DFT results

crystal & system & theory & remark & Si 2p core-electron binding energy shift (ΔCEBE), with the average inside the silicon set to zero [eV] \\
\hline
model structure 3 for the SiO$_2$-on-Si(001) system & Si atom (bonded to 4 O at 1.61 to 1.62 Å; 5.8 Å into the amorphous SiO2 from the interface) in a stack & HSE06 ΔSCF & atoms' shifts narrowly missed their lab check; one small model of the interface; the frozen core made Si's shifts 12% too large in test molecules; includes this model's interface dipole & 4.15 \\